Crystal & Space group & Method & Result \\
\hline
Ca$_2$CrAsO$_6$ & P2$_1$/m & r2SCAN+U & B$_0$ 183 GPa \\
CsH$_2$ClF$_8$ & P$\bar{1}$ & r2SCAN+SOC & VB spin splitting 0.00 meV; k-linear spin-splitting coefficient of the valence band 0.00 eV Å; energy separation of the spin-split conduction bands 0.00 meV; conduction-band spin-splitting coefficient α 0.00 eV Å \\
LaSn$_3$S$_6$ & P2$_1$/m & r2SCAN+rVV10 & mean Bader charge on lanthanum atoms 1.90 e; mean Bader charge on tin atoms 1.36 e; mean Bader charge on sulfur atoms -1.00 e \\
Y$_3$Sb$_2$Se & P$\bar{3}$m1 & r2SCAN+rVV10 & reflectance at a wavelength of 450 nm 37 %; reflectance at a wavelength of 550 nm 36 %; reflectance at a wavelength of 633 nm 33 %; reflectance at a wavelength of 650 nm 32 % \\